orthorhombic Mg₇V₈O₁₅ (Immm) by r2SCAN => B0 180 GPa
ZnGeTeO6 (P312) by r2SCAN => volumetric mass density 6.19 g cm⁻³, E_hull (compound itself excluded from the hull) 5 meV atom⁻¹, atomisation energy per atom 4.16 eV/atom
monoclinic Zr₂Ti₃N₆ (C2/m), (100) surface by r2SCAN => surface formation energy 1.19 J/m²
monoclinic V₂W₃O₁₄ (Cm) by r2SCAN => high-frequency dielectric constant ε∞ (r2SCAN) 5.49
wurtzite boron phosphide by r2SCAN+rVV10 => volumetric mass density 2.98 g cm⁻³, E_hull (compound itself excluded from the hull) 14 meV atom⁻¹, atomisation energy per atom 5.41 eV/atom; vs experimental value: BP (F-43m): cohesive energy = 229 kcal/mol (four-coordinate structure); BP (sphalerite, F-43m): density = 2.89 g/cm³ (300 K, pycnometry)
cubic Pd₇Al (Fm-3m), Bᵢ by r2SCAN => binding energy (BE) of one additional B atom 0.83 eV, partial atomic volume of a single added B atom 10.2 Å^3, total magnetic moment of the cell with one extra B atom relative to the pristine cell 0.00 Bohr magnetons
Ti8SnO (C2221), (110) surface by r2SCAN (remark: perhaps lowered by a distortion) => surface formation energy 1.88 J/m²
rhombohedral Yb₆Cu₂₂Zn (R3m) by r2SCAN => B0 95 GPa